Computed values

Within DFT-r2SCAN, Sc4MgRh(110) [#216] is found to have a surface energy γ of 1.28 J m-2.
Cu2HgSnSe2S2(110) [#5] was studied in r²SCAN+rVV10, where its surface energy γ equals 0.55 J m-2.
Within DFT-r2SCAN, Cu2GeSeS2(100) [#36] is found to have a surface energy γ of 0.32 J m-2.
Within r²SCAN+rVV10, the (11-1) surface of kyawthuite (BiSbO4) [C2/c] is found to have a surface energy γ of 1.08 J m-2.
W24Mo7Sn(110) [#225] was studied in DFT-r2SCAN, where its surface energy γ equals 3.24 J m-2.
Nb8Rh(110) [#139] was studied in DFT-r2SCAN, where its surface energy γ equals 2.25 J m-2.
Within r²SCAN+rVV10, Si2Te(101) [#121] (remark: perhaps lowered by a distortion) is found to have a surface energy γ of 0.68 J m-2.
Within DFT-r2SCAN, NiPdAs(10-11) [#189] (spin-paired calculation) is found to have a surface energy γ of 1.02 J m-2.
Within r²SCAN+rVV10, C3AsN3F8(021) [#15] is found to have a surface energy γ of 0.15 J m-2.
Within DFT-r2SCAN, CeNiZn(21-31) [#189] is found to have a surface energy γ of 1.23 J m-2.
Within DFT-r2SCAN, Ti2SnO6(210) [#58] is found to have a surface energy γ of 1.16 J m-2.
Within DFT-r2SCAN, NdZrIr(112) [#62] is found to have a surface energy γ of 1.38 J m-2.
Hf2Ir6H(111) [#225] was studied in DFT-r2SCAN, where its surface energy γ equals 2.20 J m-2.
MgHgSe2(101) [#122] was studied in DFT-r2SCAN, where its surface energy γ equals 0.44 J m-2.
Within DFT-r2SCAN, SrCa(CO3)2(001) [#26] (remark: may be polar) is found to have a surface energy γ of 0.90 J m-2.
Co2TiSn(111) [#123] was studied in DFT-r2SCAN, where its surface energy γ equals 1.62 J m-2.